Calculated properties

At the GGA-PBEsol level, an ordered alloy formed by replacing 1 out of every 8 Al atoms with Ga in aluminium nitride (P63mc) (hexagonal wurtzite, P3m1-symmetric Al7GaN8 cell with no net charge, stretched along [0001], free of lateral and shear stress) shows a true stress in tension at 15% strain of 39.8 GPa and a true stress in tension at 17.5% strain of 38.8 GPa.